Calculated properties

Ir(ads) on Ir(211) (B precoverage: 16.4 atoms per nm²), 1.09 nm² cell
functional: RPBE//rev-vdW-DF2
remark: the same calculation in rev-vdW-DF2 missed its lab check on clean surfaces; the surface itself rearranges; an adsorbed state may be short-lived
E_f vs. bulk Ir: -0.29 eV
shift in adsorption energy vs. the clean surface (positive if weaker): -0.76 eV

bare Ru(0001), C atom (in C10H9Ru; bonded to 2 C and Ru, and to Ru of the surface) of reacted RuCp2 (split into C10H9Ru (on Ru) and H (on Ru)), coverage 0.99 per nm²
functional: RPBE ΔSCF on r2SCAN+rVV10 geometries
remark: its lab check passed, but had no case like this; other products may be lower
C 1s binding energy (referenced to the Fermi level, calibrated to one measured line): 284.25 eV

Ti6O in P-31c, #163, r2SCAN structure
functional: r2SCAN + Boltzmann transport with a constant mean free path
remark: this method missed its lab check; the bands' parts of the mean Hall coefficient nearly cancel, so unequal scattering could change even its sign
ordinary low-field Hall coefficient RH for B ∥ a at 295 K (negative for electrons): 6.90 ×10⁻¹⁰ m³/C
weak-field ordinary Hall constant at 295 K for a c-axis field (positive if hole-like): -5.54 ×10⁻¹⁰ m³/C
orientationally averaged weak-field ordinary Hall coefficient at 295 K: 2.76 ×10⁻¹⁰ m³/C

4H-SiC in P63mc, Be on C's site, on the quasi-cubic site of C, net spin 0 μB at charge +4 and 1 μB at charge +3
functional: DFT (r2SCAN)
remark: it has rearranged away from the named sites; an unsure charge correction; such barriers missed their lab check, and real ones can be far lower
Marcus activation energy for electron capture by the defect in charge state +4: 1.68 eV
ΔEb for hole capture, q = +3 (classical, from potential energy curves along the configuration coordinate): 0.03 eV
Marcus barrier for hole capture in charge state +3: 0.02 eV

Al–Br bond cleavage in adsorbed Al(CH3CH(CH2)CH3)Br to give adsorbed Al(CH3CH(CH2)CH3) and Br on Al/Sc-terminated Al3Sc(111)
functional: harmonic transition-state theory on RPBE//rev-vdW-DF2
log10 kf(200 °C) in s⁻¹: 11.5
log10 kf(300 °C) in s⁻¹: 11.7
log10 kf(400 °C) in s⁻¹: 11.8
lg(k_rev/s⁻¹) at 300 °C, site-normalised, unit coverages: 10.9

amorphous InGaZnO4 (cooled at 3 K/ps), O atom (neighbours Zn at 1.95 Å (which has 4 O), Ga at 1.97 Å (4 O), Zn at 2.02 Å (4 O), Zn at 2.18 Å (5 O)), defect-free, quenched sample 2, 1 eV broadening, energy scale calibrated to ZnO's measured peak
functional: LAK with a full core hole on r2SCAN geometries
remark: not checked against measurements; a learned potential made the glass
O K-edge absorption cross section at the 1st of 3 peaks: 1.08 Mb
σ_peak (O K-edge, 2nd of 3 peaks): 1.07 Mb
σ_peak (O K-edge XAS, peak 3 of 3): 0.34 Mb

TaSi2 thermal ALD with alternating TaBr5 and SiH3CH3 pulses, TaBr5 first, on Si-terminated TaSi2(10-12), doses: 10 Pa for 2 s then 100 Pa for 10 s, with 5 s purges
functional: a mean-field microkinetic model on optB88-vdW//rev-vdW-DF2 (worse than guessing on published processes)
remark: this model missed its lab check; some by-products' volatility is assumed; saturation is unsure, as dense layers rebuild the surface; no growth of TaSi2, with solid TaC favoured; that may be false, as this functional puts deposition too far uphill
net number of Si atoms deposited per unit area per cycle at 100 °C: 0.00 atoms/nm²
net number of Ta atoms deposited per unit area per cycle at 100 °C: 0.00 atoms/nm²

Zr(NEt2)4 adsorbed on α-cristobalite SiO2(101) with 4.9 single silanols per nm², coverage 0.61 per nm², reacted: ZrC16H42N4 (with H2 from the surface, on O)
functional: HSE06-D3//r2SCAN+rVV10
remark: the same calculation in r2SCAN+rVV10 missed its lab check; other products may be lower
energy of reactive adsorption from the gas phase, negative for exothermic adsorption: -2.48 eV

amorphous multicomponent oxide with In, Ga and Zn cations in a mole ratio of 2:1:1, O atom (bonded to 2 Ga; to 1 In and 2 Ga without the defect; 2.58 Å from the defect) at an O vacancy holding one H (charge -1; as H on metal; the missing O was bonded to 1 In, 1 Ga and 1 Zn; nearest metals In at 2.2 Å, In at 2.6 Å, Ga at 3.3 Å, Zn at 3.6 Å and Ga at 3.8 Å)
functional: HSE06 on r2SCAN geometries
remark: such values missed their lab check; a learned potential made the glass; it may ionize in a larger cell; metals trap two of the electrons, and in HSE06 such forms are almost never as stable as charge +1; includes a lasting rearrangement of the glass
electric quadrupole coupling constant C_Q of the O-17 nucleus: 4.50 MHz

clean monoclinic HfO2(-111) surface, Si atom (bonded to 3 C and Cl) of intact adsorbed SiMe3Cl, coverage 0.76 per nm²
functional: r2SCAN on r2SCAN+rVV10 geometries
remark: at best metastable, as a reacted form is lower
net Bader charge of the silicon atom in the ground state: 2.79 e
atoms-in-molecules (AIM) charge on Si with the core vacancy present and its charge counted: 1.87 e
adsorbate Bader electron gain in the core-hole state (overstates charge transfer): 0.12

O-deficient, Y-doped monoclinic Hf0.5Zr0.5O2 (P21/c), 12.5% of cation sites holding Y and 3.12% of O sites empty for charge neutrality, clamped to the polar phase's (001) plane at 0% biaxial strain, in its own lowest orientation, one quasi-random Hf14Zr14Y4O62 cell
functional: DFT (PBEsol)
remark: not checked against measurements
mean strain-clamped static permittivity, electronic plus ionic: 18.9
static εzz at fixed strain, z along the film normal, the long axis along z and the twofold axis normal to z: 16.5
mean electronic dielectric constant: 4.98
smallest principal component of the clamped static dielectric tensor: 16.3
intermediate principal low-frequency dielectric constant at constant strain, ionic plus electronic: 19.8
ε_max^S (static, largest principal value): 20.7

clean RuAl(110) surface, F atom (in F5Mo; bonded to Mo, and to Al of the surface; F-Mo 2.06 Å, F-surface Al 1.84 Å) of reacted MoF6 (split into F5Mo (on Al and Ru) and F (on Al and Ru)), coverage 1.00 per nm²
functional: r2SCAN ΔSCF on r2SCAN+rVV10 geometries
remark: not checked against measurements; other products may be lower
F 1s binding energy plus the adsorbate-free surface's work function minus the 1s binding energy of F bonded to Mo in gaseous MoF6: -3.34 eV
initial-state part of BE(F 1s) + Φ(adsorbate-free surface) − BE(1s of Mo-bonded F in MoF6 gas): -1.05 eV
final-state component ΔE_final of the F 1s shift from F bonded to Mo in MoF6 gas, after addition of the work function of the surface without adsorbate: -2.29 eV

one Mg atom on free-standing single-layer h-BN with a tetravacancy (one N and its three neighbours) having 6 H-terminated rim atoms, one H each
functional: r2SCAN+rVV10
remark: not checked against measurements
through-plane migration barrier across the sheet from the landing site: 1.80 eV

gas-phase ion-pair formation e⁻ + GaMe(SH) → GaMe⁺ + SH⁻ + e⁻
functional: r2SCAN-D4//ωB97X-D3(BJ)
remark: not checked against measurements
minimum energy thermochemically required for the reaction at 0 K: 7.75 eV

gas-phase ion-pair formation e⁻ + SnH2(NHMe2) → SnH2⁻ + HNMe2⁺ + e⁻
functional: CCSD(T)//ωB97X-D3(BJ)
remark: not checked against measurements
minimum energy thermochemically required for the reaction at 0 K: 8.20 eV

HfMo2 in Fd-3m, #227
functional: RPBE + Boltzmann transport
remark: the same calculation in r2SCAN missed its lab check
λ_mfp at 295 K, from ρλ/ρe-ph: 9.61 nm
λe (current-weighted, T = 295 K): 10.6 nm